[r2SCAN+rVV10] bare Mo(110), Ti atom (in Cl3Ti; bonded to 3 Cl, and to 3 Mo of the surface) of the adsorbed product of the step TiCl4 → TiCl3* + Cl*, coverage 0.89 per nm² (remark: the product may have lower forms): shortest bond length Ti-Cl = 2.32 Å, longest bond length Ti-Cl = 2.48 Å, shortest bond length Ti-Mo (to the surface) = 2.57 Å, longest bond length Ti-Mo (to the surface) = 2.86 Å, height above the adsorbate-free surface's top heavy atom = 2.1 Å
[r2SCAN+rVV10] bare W(110), Ti atom (in Cl2Ti; bonded to 2 Cl, and to 4 W of the surface) of reacted TiCl4 (split into Cl2Ti (on W) and 2 × Cl (on W)), coverage 0.88 per nm² (remark: other products may be lower): shortest bond length Ti-Cl = 2.33 Å, longest bond length Ti-Cl = 2.34 Å, shortest bond length Ti-W (to the surface) = 2.63 Å, longest bond length Ti-W (to the surface) = 3.02 Å, height above the adsorbate-free surface's top heavy atom = 2.1 Å
[r2SCAN+rVV10] hydroxylated α-Al2O3(0001) slab carrying 15.3 bridging OH groups per square nanometer of surface, Ti atom (in Cl3Ti; bonded to 3 Cl, and to 3 O of the surface) of the adsorbed product of the step O-H* + TiCl4 → O-TiCl3* + HCl, 0.73 nm⁻² coverage (remark: the product may have lower forms): shortest bond length Ti-Cl = 2.27 Å, longest bond length Ti-Cl = 2.34 Å, shortest bond length Ti-O (to the surface) = 1.82 Å, longest bond length Ti-O (to the surface) = 2.20 Å, height above the adsorbate-free surface's top heavy atom = 1.5 Å
[r2SCAN+rVV10] (111) facet of MgO, hydroxylated to 13.1 bridging OH per nm², Ti atom (bonded to 4 Cl, and to O of the surface) of intact adsorbed TiCl4, 1.09 nm⁻² coverage (remark: a bond of the surface opens): shortest bond length Ti-Cl = 2.31 Å, longest bond length Ti-Cl = 2.43 Å, bond length Ti-O (to the surface) = 1.75 Å, height above the adsorbate-free surface's top heavy atom = 2.1 Å